{"compound": "3C-SiC", "space_group": "F-43m", "system": "Al on Si's site next to Al on Si's site", "method": "HSE06", "remark": "shallow levels aren't counted", "max. stable charge state [e]": 0, "minimum stable charge [e]": -2}
{"compound": "copper molybdenum sulfide Cu2MoS4", "space_group": "No. 121", "method": "r2SCAN+rVV10", "E_exfol [meV/Å^2]": 19.6, "energy cost per atom of exfoliating a layer [meV/atom]": 81, "ionization potential (IP) of the isolated layer [eV]": 5.92, "E_vac − E_CBM (monolayer) [eV]": 4.55}
{"compound": "emplectite CuBiS2", "system": "native S interstitial (S(i))", "method": "r2SCAN+rVV10 with HSE06 band edges", "ZPL (h⁺ capture at q = -2) [eV]": 0.89, "reorganization energy for hole capture by the q = -2 defect [eV]": 0.09, "peak photon energy emitted if hole capture by the -2 charge state is radiative [eV]": 0.81, "free-to-bound emission linewidth at room temperature (hole capture in charge state -2) [eV]": 0.16}
{"compound": "2H-MoS2", "space_group": "P63/mmc", "system": "C on S's site next to Re on Mo's site", "method": "HSE06", "remark": "shallow levels aren't counted", "max. stable charge state [e]": 1, "minimum stable charge [e]": -1}
{"compound": "sodium cadmium oxide Na14Cd2O9", "space_group": "No. 147", "system": "substitutional Cl impurity at the O site (Cl(O)), site 1a at 0 0 0, in the growth that favours it most", "method": "r2SCAN with HSE06 band edges", "formation energy with the Fermi level at midgap [eV]": -0.26}
{"compound": "t-ZrO2", "system": "substitutional Pd impurity at the Zr site (Pd(Zr))", "method": "r2SCAN with HSE06 band edges", "number of unpaired electrons (q = -4)": 0.00}
{"compound": "zinc rhodium selenide ZnRh2Se4", "space_group": "No. 227", "system": "Rh vacancy (V(Rh)), in the growth that favours it most", "method": "r2SCAN with HSE06 band edges", "defect formation energy at the valence band maximum (q = -1) [eV]": 2.71, "defect formation energy at the valence band maximum (q = -2) [eV]": 3.90, "defect formation energy at the valence band maximum (q = -3) [eV]": 5.36}
{"compound": "rhombohedral TiBaO3", "system": "substitutional Ru impurity at the Ti site (Ru(Ti)), in the growth that favours it most", "method": "r2SCAN with HSE06 band edges", "defect formation energy at the valence band maximum (q = +4) [eV]": -4.01, "defect formation energy at the valence band maximum (q = +3) [eV]": -3.56, "defect formation energy at the valence band maximum (q = +2) [eV]": -2.87, "defect formation energy at the valence band maximum (q = +1) [eV]": -1.98, "defect formation energy at the valence band maximum (q = 0) [eV]": 0.21, "defect formation energy at the valence band maximum (q = -1) [eV]": 2.69}